Calculated properties

crystal & symmetry & method & ε(0) & experiment \\
\hline
Tl3SbS4 & I-43m & r²SCAN+rVV10 & 16.8 & - \\
CsCl-type AgCl & - & r2SCAN meta-GGA & 26.8 & AgCl (Fm-3m): static permittivity = 12.3 (at 2 MHz) \\
KNaCl2 & Imma & r²SCAN+rVV10 & 8.3 & - \\
In2TiO5 & Imm2 & DFT (PBE) & 11.4 & - \\
2H-CdI2 & P-3m1 & r2SCAN meta-GGA & 9.7 & CdI2 (phase not stated): static permittivity = 12.9 (in the basal plane, infrared reflectivity) \\
Ca$_3$Sc$_2$Ti$_3$O$_{12}$ & R3, #146 & r2SCAN meta-GGA & 22.6 & - \\
ZnBeSi$_2$O$_6$ & R-3, #148 & r²SCAN+rVV10 & 5.3 & - \\
CaB$_2$C$_2$ & I4/mcm, #140 & r2SCAN meta-GGA & 18.8 & - \\
rubidium potassium terbium chloride RbK2TbCl6 & #146 & r2SCAN meta-GGA & 5.6 & - \\
Cd$_2$P$_2$O$_7$ & C2/m, #12 & r2SCAN meta-GGA & 8.8 & - \\
LiSbTeO$_6$ & P312, #149 & r2SCAN meta-GGA & 12.2 & - \\
Na$_3$LiBe$_2$F$_8$ & C2/c, #15 & DFT (PBEsol) & 9.2 & - \\